Compound; Method; Rigid work of separation [J/m^2]; Interlayer distance [Å]; Work function Φ of the contact [eV]; Sheet-induced vacuum level shift [eV]
PtTe/single-layer WSe₂ junction; r²SCAN+rVV10; 0.329; 3.48; 4.79; -0.0492
Rh(111)/single-layer InSe junction; r²SCAN+rVV10; 1.20; 2.26; 5.24; -0.623